Calculated properties

adsorbate-free Ru(0001) against model SiOCH (methylated a-SiO<sub>2</sub>, 2.8 Si-bound CH<sub>3</sub> and 1.4 OH per square nanometre), initial uptake of tricarbonyl(trimethylenemethane)ruthenium after the inhibitor trimethoxy(propyl)silane (100 Pa; a layer with a one-molecule gap in each cell wherever it stays), partial pressure of the precursor: 10 Pa by transition-state theory on rev-vdW-DF2//r2SCAN+rVV10 (no better than guessing on published processes) (remark: this method missed its lab check on sticking probabilities; first steps on ideal surfaces, not a film's selectivity; one patch of a glass that a learned potential made; the limits are for a further step that takes 1 s or no time; the slab may have a lower form; this approach missed its lab check on selectivity; uptake on Ru(0001) may be too high; uptake on SiOCH may be too low) -> lower limit of log_10[R<sub>uptake</sub>(Ru(0001))/R<sub>uptake</sub>(SiOCH)] at 250 °C 9.9, lower limit of log_10[R<sub>uptake</sub>(Ru(0001))/R<sub>uptake</sub>(SiOCH)] at 350 °C 9.0, upper bound of log_10(r_Ru(0001)/r_SiOCH), r = uptake rate, at 250 °C 12.3, upper bound of log_10(r_Ru(0001)/r_SiOCH), r = uptake rate, at 350 °C 13.1